First-principles data

Within ωB97M-V//ωB97X-D3(BJ), the gas-phase dissociative ionization e⁻ + AlMe(OSiH3) → Al(OSiH3) + CH3⁺ + 2 e⁻ (remark: not checked against measurements) is found to have a thermochemical threshold energy at 0 K of 10.98 eV.
Within ωB97M-V//ωB97X-D3(BJ), the Cl-loss channel forming RuF⁻ in DEA to gaseous RuFCl (remark: not checked against measurements) is found to have a thermochemical threshold energy at 0 K of 2.98 eV.
Within r2SCAN-D4//ωB97X-D3(BJ), the gas-phase dissociative electron attachment e⁻ + AlBr3(thf) → AlBr3⁻ + THF (thf: tetrahydrofuran) (remark: not checked against measurements) is found to have a thermochemical threshold energy at 0 K of -0.12 eV.
Within PBE0-D3(BJ)//ωB97X-D3(BJ), the O-loss channel forming RuBr⁻ in DEA to gaseous RuOBr (remark: not checked against measurements; a ground state's spin is unsure) is found to have a thermochemical threshold energy at 0 K of 3.17 eV.
the gas-phase ion-pair formation e⁻ + Ge(SMe)4 → Ge(SMe)3⁺ + SMe⁻ + e⁻ was studied in PBE0-D3(BJ)//ωB97X-D3(BJ) (remark: not checked against measurements), where its thermochemical threshold energy at 0 K equals 7.61 eV.
the gas-phase ion-pair dissociation e⁻ + SiClBr → SiCl⁺ + Br⁻ + e⁻ was studied in ωB97M-V//ωB97X-D3(BJ) (remark: not checked against measurements), where its thermochemical threshold energy at 0 K equals 7.64 eV.
the gas-phase dissociative electron attachment e⁻ + Ru(EtCp)(dmpd) → Ru(dmpd) + EtCp⁻ (dmpd: 2,4-dimethylpentadienyl) was studied in B2GP-PLYP-D3(BJ)//ωB97X-D3(BJ) (remark: not checked against measurements), where its thermochemical threshold energy at 0 K equals 4.07 eV.
the gas-phase dissociative ionization e⁻ + SiF3(NHtBu) → SiF2(NHtBu)⁺ + F + 2 e⁻ was studied in B2GP-PLYP-D3(BJ)//ωB97X-D3(BJ) (remark: not checked against measurements), where its thermochemical threshold energy at 0 K equals 13.95 eV.